DFT results

crystal  symmetry  system  method  surface formation energy [J m-2]
FePtSb5As(100)  C2/m  no spin  r2SCAN meta-GGA  0.98